Calculated properties

At the PBEsol+DMFT level, Ni₆Pt₃Pd [Pm, no. 6] shows a theoretical energy band gap of 0.0 eV. According to DFT-HSE06, neutral Nᵢ in AlWN₂ [P3m1, no. 156] (32-atom cell) has an electronic DOS in a window of about ±0.4 eV centered on the Fermi energy of 0.123 states/eV per atom. According to DFT-r2SCAN, Te_As in AlIn₃As₄ [I4̄2m, no. 121] (1 in 16) has a theoretical width of the largest electronic gap close to E_F of 0.562 eV and a theoretical energy separation between the highest filled and lowest empty states of 0.000 eV. According to DFT (LDA), the (311) surface of CaF2 [Fm-3m] (4.9 Å film) has an electron affinity (EA) of 1.6 eV. According to EV93, Bi_Te in SbTeBr [C2/m, no. 12] (1 in 12) (remark: doubtful: the moment doesn't fit the electron count, so bands are partly filled on this k-mesh) has a total spin moment m_s of the cell of 0.662 Bohr magnetons and a maximum spin magnetic moment on a single atom of 0.101 Bohr magnetons. At the DFT-r2SCAN level, Fe_Sn in SnTiSc₂N [P4/mmm, no. 123] (25% Fe) (remark: doubtful: the cells may differ in a second way, such as a distortion that only some of them made, so their differences needn't come from the stated change) shows an a-axis lattice constant of 4.436 angstrom, a lattice parameter c of 4.107 angstrom, an average distance from the dopant site to its 12 nearest neighbors of 2.972 angstrom and a relative change in volume per atom of -2.884 %. At the vdW-DF-C09 level, Ir₂RuSi₂ [P3̄m1, no. 164] (remark: doubtful: it includes the strain energy of another functional's geometry) shows a formation energy from the elements of -0.5 eV/atom. At the PBEsol+SOC level, the (001) surface of ZrTiSn [I4/mmm] (7.8 Å film) shows an electronic DOS in a window of about ±0.2 eV centered on the Fermi energy of 1.428 states/eV per atom, a maximum spin magnetic moment on a single atom of 0.323 Bohr magnetons and a maximum on-site orbital magnetic moment (absolute value) of 0.009 Bohr magnetons. At the DFT-r2SCAN level, Zr_Ti (site 1 of 2) in RhTi₃ [Cmcm, no. 63] (1 in 24) shows an electronic DOS in a window of about ±0.4 eV centered on the Fermi energy of 0.934 states/eV per atom. At the DFT-HSE06 level, the (111) surface of ceria (CeO2) [Fm-3m] (9.3 Å film) shows an electron affinity (EA) of 3.6 eV. When CeO2 (Fm-3m) is measured, the electron affinity is 4 eV (from conduction band minimum versus vacuum). According to mBEEF, the (010) surface of Sc5HfZn6 [Cmmm] (7.0 Å film) has a theoretical energy band gap of 0.0 eV. According to DFT-r2SCAN, α-ThSi2-type calcium disilicide has an a-axis lattice constant of 4.262 angstrom and a lattice parameter c of 13.52 angstrom. Experimentally, CaSi2 (I41/amd) has a = 4.283, c = 13.52 Å (α-ThSi2 type, high-pressure high-temperature synthesised form, X-ray diffraction). According to DFT-HSE06, the ReCs₃O₄(100) surface [I4̄2m, no. 121] (6.7 Å film) has an IP of 3.4 eV. According to TASK, V₂ScLaO₈ [I4̄m2, no. 119] (remark: doubtful) has a hole conductivity effective mass (directional harmonic mean) of 1.533 m0. At the DFT-r2SCAN level, Cl_B (9-fold site) in Nb₃B₄ [C2/m, no. 12] (1 in 20) shows a substitution energy E_sub of 5.4 eV. According to r2SCAN-L, Sc4Nb4BiAs3 [Amm2] (remark: doubtful: it includes the strain energy of another functional's geometry) has a ΔE_mix vs. I4/mmm ScNbBi and I4/mmm ScNbAs of 41.24 meV per atom. At the DFT-PBEsol level, the BiRhBaO₆(112̄0) surface [P312, no. 149] (5.4 Å film) shows an electron affinity (EA) of 5.6 eV. According to DFT-r2SCAN, MoSnPtS₆ [P312, no. 149] (remark: doubtful: it includes the strain energy of another functional's geometry) has a formation energy from the elements of -0.4 eV/atom. According to DFT-r2SCAN, V₇NbB₈ [C2, no. 5] has an electronic DOS in a window of about ±0.4 eV centered on the Fermi energy of 0.340 states/eV per atom and a ΔE_mix vs. I41/amd VB and I41/amd NbB of 32.05 meV per atom. According to rVV10, scandium(III) selenide (Sc₂Se₃) [Pnma, no. 62] has a theoretical energy band gap of 0.2 eV. As measured, Sc2Se3 (Fddd) has a band gap of 2.13 eV. According to r2SCAN+SOC, the Ga₂CaSr₂Ge₂(010) surface [Immm, no. 71] (6.9 Å film) (remark: doubtful) has an electronic DOS in a window of about ±0.2 eV centered on the Fermi energy of 0.571 states/eV per atom. At the DFT-PBEsol level, Cu₁₂WZn₂ [C2/m, no. 12] shows a net magnetic moment μ of 0.0 μ_B/atom. At the DFT-r2SCAN level, Ge substituting for Nb in δ′-NbN [P63/mmc] (1 in 18) shows an electronic DOS in a window of about ±0.4 eV centered on the Fermi energy of 0.244 states/eV per atom. At the DFT-HSE06 level, neutral v_Ru in PdRuZr₂ [P4/mmm, no. 123] (32-atom cell) shows an electronic DOS in a window of about ±0.4 eV centered on the Fermi energy of 0.677 states/eV per atom. At the DFT-r2SCAN level, neutral Hᵢ in rutile-type iridium oxide (24-atom cell) shows an electronic DOS in a window of about ±0.4 eV centered on the Fermi energy of 0.440 states/eV per atom. At the DFT-r2SCAN level, a neutral Ag-on-Hf antisite (site 1 of 2) in Hf3Pd12Ag [P4/mmm] (32-atom cell) shows a mean radial shift ⟨Δr⟩ of the defect's first neighbours (negative if inward) of 0.022 angstrom and a maximum host-atom displacement Δr_max of 0.088 angstrom. At the DFT-r2SCAN level, Au_Pd (5-fold site) in Sn₇Pd₄Sr₃ [P1̄, no. 2] (1 in 8) shows an a-axis lattice constant of 4.612 angstrom, a b-axis length of 8.968 angstrom, a lattice parameter c of 9.174 angstrom, an average distance from the dopant site to its 5 nearest neighbors of 2.835 angstrom and a relative change in volume per atom of 0.753 %. At the DFT-r2SCAN level, the Ti₂NSb(112̄0) surface [P6₃/mmc, no. 194] (8.0 Å film) shows a surface energy σ of 1.4 J m⁻². At the DFT-HSE06 level, Al₄In₂N₃P₃ [P3m1, no. 156] shows a theoretical energy separation between the highest filled and lowest empty states of 0.199 eV. According to DFT-r2SCAN, Sb_Pd in PdTiGe [P6̄2m, no. 189] (1 in 9) has an electronic DOS in a window of about ±0.4 eV centered on the Fermi energy of 0.649 states/eV per atom. At the rVV10 level, silicon monotelluride (SiTe) [P3̄m1, no. 164] shows a formation energy from the elements of 0.1 eV/atom. According to HSEsol, Ni₃CoFe₂ [P3̄m1, no. 164] has an electronic DOS in a window of about ±0.2 eV centered on the Fermi energy of 0.641 states/eV per atom, a spin polarization near E_F of -68.69 % and a maximum spin magnetic moment on a single atom of 3.101 Bohr magnetons.